DFT results

RPBE//rev-vdW-DF2 predicts that the reaction Ti(CH3NCH2)(N(CH3)2)* → Ti(N(CH3)2)* + CH3NCH2* on N/Ti-terminated TiN(100) has an activation energy (E$_a$) relative to the adsorbed reactant state of 2.06 eV.
PW6B95-D3(BJ)//ωB97X-D3(BJ) gives the product-side complex on the gas-phase ligand-exchange pathway from AlH(CH3)2 + AlCl3 to AlH(CH3)Cl + Al(CH3)Cl2 (multiplicity = 1) (remark: not checked against measurements) an enthalpy relative to the separated reactants at 298 K of -163.6 kJ/mol.
DFT (r2SCAN) gives rhodium replacing titanium in rock-salt TiC (remark: not checked against measurements) a principal value of the isotropic elastic dipole tensor, P (positive = expansive) of -0.9 eV.
rev-vdW-DF2 gives the dissociation of adsorbed CH$_3$C(CH$_2$)(CH$_3$)N into adsorbed CH$_3$C(CH$_2$)CH$_3$ and N on Mo/Si-terminated tetragonal MoSi$_2$(110) (remark: this method missed its lab check) an activation energy (E$_a$) relative to the adsorbed reactant state of 0.54 eV.
r2SCAN+rVV10 on rev-vdW-DF2 geometries gives an ordered monolayer of the carboxylic acid C11H5F17O2 (R-COOH → RCOO* + ½ H2, R = 1H,1H,2H,2H-perfluorodecyl) on bare W(110) (2.83 molecules per nm², 1 per cell) (remark: this kind of calculation missed its lab check; such changes were mostly too negative) a work function difference (coated minus uncoated) of -1.05 eV.
DFT-LDA gives TiO$_2$ in the rutile structure ((111) film strained 50% of the way to the lattice of IrO2, space group C2/m, the ideal rutile cell's axes a ≤ b, single domain at 0 K and fixed strain) (remark: the same calculation in r2SCAN+rVV10 missed its lab check; its symmetry isn't settled; undoped rutile TiO2 comes out much too soft) an average static dielectric constant of 281, a static k value in the film thickness direction of 272, a static ε$_r$ (E ∥ a) of 204, a static permittivity ε$_b$ of 204 and a static permittivity ε$_c$ of 435.
ωB97M-V/SMD//B3LYP-D4 with no outer waters gives the aqueous conversion of [CoCl(OH)(H2O)4]⁺ (octahedral, singlet) to [CoCl(OH)(H2O)4]⁺ (octahedral, quintet) (remark: not checked against measurements; a closed shell was kept, though an open one is lower; a species may have a lower form) a standard Gibbs free energy change at 25 °C of 8.5 kJ/mol.
DD-PBE0 on r2SCAN geometries predicts that an extra Zn atom in organosilicate glass (SiCOH) with two methyl groups to three Si (charge 0, mean over cells) (remark: not checked against measurements; the glass is a bond-switching model; a lower path may be missing) has a migration energy barrier to a distance of 10 Å, referenced to the lowest site of 1.21 eV.
ωB97M-V//ωB97X-D3(BJ) predicts that the gas-phase dissociation GeCl3(NHMe)⁺ → GeCl3 + NHMe⁺ (rearranged) (remark: not checked against measurements) has a dissociation energy at 0 K of 0.18 eV.
DFT (r2SCAN) predicts that the Cu vacancy on the Al/Cu-terminated (001) surface of C2/m CuAl (ideal cut, lowest-energy termination, cell with β = 125°) (remark: this method missed its lab check on pure metals' adatoms; a lower path may exist) has an activation energy for migration across [0-10] of 1.98 eV and a Q$_⊥$ (E$_f$ + E$_m$) for diffusion perpendicular to [0-10], stoichiometric crystal at 300 °C of 2.19 eV.
rev-vdW-DF2//r2SCAN+rVV10 gives the etch step *RuO2F + *F → RuO2F2(g) (the Ru is an adatom, and takes F from the terrace) on Ru(0001) with 1.0 F per nm² on its terrace (1.01 nm² cell) (remark: not checked against measurements; a higher saddle may lie on the way) a barrier height of 0.36 eV and a largest cumulative energy rise from any state to a later one on the reaction and desorption pathway of 4.88 eV.
rev-vdW-DF2 predicts that CCCHCHCC* → CCHCHCC* + C* on Mo(321) (remark: not checked against measurements) has a surface reaction energy ΔE, each adsorbate in its own cell of -0.23 eV.
HSE06 on r2SCAN geometries gives a Zn atom (with a share of the trapped electrons; neighbours O at 1.94, 2.02 and 2.49 Å; nearest metal Zn at 2.49 Å; 4.71 Å from the defect) at an O vacancy holding one H (charge -1; as H on metal; the missing O was bonded to 1 In and 2 Zn; nearest metals Zn at 1.8 Å, In at 2.1 Å, Zn at 2.8 Å, Zn at 2.8 Å and Zn at 3.0 Å) in a-InGaZnO (In:Ga:Zn = 1:3:6) (remark: such values missed their lab check; a learned potential made the glass; it may ionize in a larger cell; metals trap two of the electrons, and in HSE06 such forms are almost never as stable as charge +1) a ⁶⁷Zn NQCC (C_Q) of 35.8 MHz and an EFG asymmetry parameter η of 0.50.
hybrid DFT (HSE06) gives Ga vacancy (V_Ga) in an unsupported GaS monolayer (remark: the defect holds the carrier little better than the perfect sheet does; such values missed their lab check) a trap level E$_t$ − E$_v$ (2+/1+) of -0.67 eV, a trap depth E$_c$ − E$_t$ (2+/1+) of 3.91 eV and a (+2/+1) charge transition level relative to the vacuum level of -7.45 eV.
ωB97M-V//ωB97X-D3(BJ) predicts that the gas-phase dissociative electron attachment e⁻ + Si(nPr)(OMe)2 → Si(OMe)2 + nPr⁻ (remark: not checked against measurements) has an E$_{th}$ (thermochemical, 0 K) of 1.48 eV.
r2SCAN with semicore states gives an In atom (bonded to 5 O at 2.04 to 2.25 Å) in amorphous In-Ga-Zn oxide (In:Ga:Zn = 1:1:2) (defect-free, quenched sample 1) (remark: such values missed their lab check, which had only other elements; a learned potential made the glass; the sign means little, as η is near 1) a ¹¹⁵In NQCC (C_Q) of -199 MHz.
RPBE at r2SCAN's lattice gives Ge on Si's site next to interstitial H in α-quartz SiO2 [P3221] (charge -1, C1 symmetry) (remark: the structure may be metastable in r2SCAN) a length of the defect's H-O bond of 0.992 angstrom and a H···A distance (A = nearest acceptor faced by the defect H, here O) of 1.637 angstrom.
B2GP-PLYP-D3(BJ)//ωB97X-D3(BJ) predicts that the gas-phase dissociation MoO(Me-amd)2 → MoO(Me-amd) + Me-amd (Me-amd: N,N'-dimethylacetamidinato) (remark: not checked against measurements) has a dissociation energy at 0 K of 4.95 eV.
rev-vdW-DF2//r2SCAN+rVV10 predicts that the reaction O-H* + MoCl5 → O-MoCl4* + HCl at a full inhibitor layer of methanethiol (bound by MeSH + OH* → CH3S* + H2O; 4.5 per nm²) on OH-terminated amorphous Al$_2$O$_3$ (7.2 OH nm⁻²) (1.11 nm² cell) (remark: not checked against measurements; one patch of a glass that a learned potential made; the slab has a lower form) has a transition-state energy referenced to the reactants at infinite separation of 0.67 eV, a ΔE‡ (from the adsorbed state) of 2.08 eV, a TS energy on the inhibited surface relative to that on the uninhibited surface, each at its best site of 1.68 eV, an adsorbed-product state energy with respect to the isolated reactants of -0.66 eV and a net reaction energy with reactants and products at infinite separation of -0.32 eV.
r2SCAN+rVV10 gives ZnEt2 adsorbed on fluorinated anatase TiO2(101), with 5.2 terminal F and 5.2 bridging F per nm² (coverage 0.86 per nm², intact) (remark: not checked against measurements; the gap nearly closes, so it's sensitive to the cell and method) an adsorption energy E$_{ads}$ (negative = exothermic) of -1.00 eV.
r2SCAN+rVV10 predicts that a bilayer of α-In2Se3 (fourfold side up) on α-In2Se3 (fourfold side down) sliding from AbBcA BcAaB to AbBcA CaBbC stacking (sites lettered from the bottom, anions in capitals) (remark: not checked against measurements; a change to the β form may be easier than sliding) has a sliding barrier (out of AbBcA BcAaB stacking) of 24.57 meV per unit cell, a sliding barrier per area (out of AbBcA BcAaB stacking) of 1.749 meV/Å² and a sliding barrier (out of AbBcA CaBbC stacking) of 18.84 meV per unit cell.
DFT (r2SCAN) gives Er-doped tetragonal (P42/nmc) Hf$_{0.5}$Zr$_{0.5}$O$_2$ with Er on 6.25% of cation sites and compensating vacancies on 1.56% of O sites (stress-free, one quasi-random Hf15Zr15Er2O63 cell) (remark: the same calculation in r2SCAN+rVV10 missed its lab check) a mean static k value at fixed strain of 59.1, a minimum principal static dielectric constant (clamped, constant strain) of 20.3, an intermediate principal component of the static permittivity tensor (clamped) of 66.5 and a highest principal static relative permittivity at constant strain of 90.6.
RPBE//rev-vdW-DF2 predicts that the elementary step AlH$_2$(CH$_3$)* + * → AlH(CH$_3$)* + H* on θ-CuAl$_2$(001) with Al termination has an activation energy (E$_a$) relative to the adsorbed reactant state of 0.32 eV and an apparent activation barrier, referenced to the gas-phase reactant of -1.19 eV.
binary-encounter-Bethe (BEB) theory on Hartree-Fock orbitals with an ωB97M-V threshold predicts that gaseous Nb(vinyl)F4 (name: tetrafluoro(vinyl)niobium) (remark: not checked against measurements; Hartree-Fock's electronic state may differ from DFT's) has a 100 eV total electron ionisation (EI) cross-section of 11.1 Å², a 200 eV total electron ionisation (EI) cross-section of 9.93 Å², a 500 eV total electron ionisation (EI) cross-section of 6.42 Å² and a 1000 eV total electron ionisation (EI) cross-section of 4.06 Å².
r2SCAN + Landauer transport gives the fcc Cu(111)/hcp Re(0001)/fcc Cu(111) heterostructure with an Re thickness of 4 atomic planes (listed from the bottom up, matched at 16:13:16 surface cells, strained by up to 1.1%, each crystal's close-packed rows turned from the last one's by 14° then 14°, the two leads aligned) (remark: this method missed its lab check on sharp joins of pure metals; an idealized interface) a resistance-area product of 2.40 fΩ m², an electron reflection coefficient R (mean) of 72.9 % and a conductance per area from the Landauer formula of 0.3031 ×10¹⁵ S/m².
vdW-DF2 predicts that the TaF$_5$ adsorption complex on clean Co(0001) (coverage 1.19 per nm², intact) has a minimum Ta-Co distance between adsorbate Ta and surface Co of 2.94 angstrom.
DFT (PBEsol) gives Cu_5 adsorbed on pristine β-Si$_3$N$_4$(0001) (lowest form found, unreacted with the surface) (remark: the same calculation in r2SCAN+rVV10 missed its lab check; the program warned about an electronic state; the surface is metastable, as it has a lower form) a cluster binding energy per atom vs. separated adatoms on the surface (positive = bound) of 0.24 eV, a detachment energy of one atom to an isolated adatom of 0.40 eV, a formation energy per atom relative to the bulk metal of 0.23 eV, an E$_{bind}$ per atom, free-atom reference (positive = stable) of 3.85 eV and a fragmentation energy into adsorbed clusters of 3 and 2 atoms of 0.71 eV.
r2SCAN + spin-orbit coupling + Boltzmann transport with a constant relaxation time predicts that alpha-ThSi2-type LaSi$_2$ [#141] (r2SCAN structure) (remark: the same calculation in r2SCAN missed its lab check on Hall coefficients for a constant mean free path) has a low-field ordinary Hall constant at 295 K for a field applied along the a direction (positive if hole-like) of -2.54 ×10⁻¹⁰ m³/C, a low-field ordinary Hall coeff. (295 K, B ∥ c, n-type negative) of 0.995 ×10⁻¹⁰ m³/C and a direction-averaged initial slope dρ_H/dB of the ordinary Hall resistivity at 295 K (negative if electron-like) of -1.36 ×10⁻¹⁰ m³/C.
DFT (r2SCAN) gives an O atom (of a hydroxyl; neighbours In at 2.10 Å (which has 5 O), Ga at 2.22 Å (5 O), In at 2.28 Å (7 O); H at 1.011 Å; 1.01 Å from the defect) at interstitial H (charge -1; as a hydroxyl; nearest metals In at 2.4 Å, Zn at 2.5 Å, Ga at 2.6 Å, Zn at 2.9 Å and In at 3.0 Å) in InGaZnO$_4$ with an amorphous structure (remark: such values missed their lab check; a learned potential made the glass; the structure isn't a minimum in HSE06; it may ionize in a larger cell; metals trap two of the electrons, and in HSE06 such forms are almost never as stable as charge +1; the sign means little, as η is near 1) a nuclear quadrupole coupling constant C_Q of ¹⁷O of 5.59 MHz and an EFG asymmetry parameter η of 0.78.
DFT (r2SCAN) gives an O atom (bonded to 2 In and 1 Ga at 1.81 to 2.50 Å) in a-InGaZnO (In:Ga:Zn = 2:2:1) (defect-free, quenched sample 3) (remark: such values missed their lab check; a learned potential made the glass) a nuclear quadrupole coupling constant C_Q of ¹⁷O of 5.59 MHz and an EFG asymmetry parameter η of 0.33.
PW6B95-D3(BJ)//ωB97X-D3(BJ) predicts that the entrance-channel complex of the gas-phase NbI$_5$ + AlH(CH$_3$)$_2$ → NbHI$_4$ + Al(CH$_3$)$_2$I exchange reaction (singlet) (remark: not checked against measurements) has an enthalpy relative to the separated reactants at 298 K of -39.1 kJ/mol.
r2SCAN-D4//ωB97X-D3(BJ) gives the gas-phase dissociative electron attachment e⁻ + Zr(NMe2) → Zr⁻ + NMe2 (remark: not checked against measurements; a ground state's spin is unsure; an atom's spin-orbit lowering may be too small) an E$_{th}$ (thermochemical, 0 K) of 2.74 eV.